First-principles data

| Formula | Theory | Remark | Insulator density [g/cm³] | Insulator's optical permittivity |
|---|---|---|---|---|
| amorphous Zr1O1.71N0.19 on 4H-SiC | DFT (r2SCAN) | a learned potential made the glass | 5.186 | 4.748 |